Simulation summary

We ran r²SCAN on CuZn2InSe4 [I-42m] and found that its largest component of the Pockels tensor is 2.62 pm/V, its maximum electro-optic figure of merit n³r is 61.2 pm/V and its maximum electro-optic figure of merit n³r/ε (ε along the field) is 5.48 pm/V.